Calculated properties

compound	case	method	remark	result
gaseous SiF3(NEt2)	name: (diethylamino)trifluorosilane	r2SCAN-D4//ωB97X-D3(BJ)	not checked against measurements; the ion is at best metastable	negative-ion vertical detachment energy 1.73 eV
gaseous SiF3(OEt)	name: ethoxytrifluorosilane	r2SCAN-D4//ωB97X-D3(BJ)	not checked against measurements; the ion is at best metastable	negative-ion vertical detachment energy 1.80 eV
gaseous RuCl(CO)	name: carbonylchlororuthenium	B2GP-PLYP-D3(BJ)//ωB97X-D3(BJ)	not checked against measurements	negative-ion vertical detachment energy 2.87 eV
gaseous InMeF(dmp)	name: (3-dimethylaminopropyl)fluoro(methyl)indium	r2SCAN-D4//ωB97X-D3(BJ)	not checked against measurements; the ion is at best metastable	anion vertical detachment energy (after anion rearrangement) 1.04 eV